Crystal; Space group; Functional; Result
rhombohedral NbMoCN; R3m; RPA@r2SCAN; formation energy -0.46 eV per atom
Ge2Te3Se; Cm; r2SCAN+D3(BJ); "density of states within about 0.4 eV of the Fermi level 0.250 states/eV per atom; highest zone-centre vibration of the computed cell 285.3 cm⁻¹"